Simulation summary

## PtAg₃Cu₄ (R3m, No. 160), (112̄0) facet, 6.8 Å thick layer
r2SCAN meta-GGA results
density of states within about 0.2 eV of the Fermi level: 0.292 states/eV per atom